Simulation summary

AgPd8 (I4/mmm) by PBEsol => bulk modulus 193 GPa